We ran r²SCAN on MoCoGa [I4mm] and found that its interband ε2 (3 eV) is 26 and its interband ε2 (5 eV) is 11.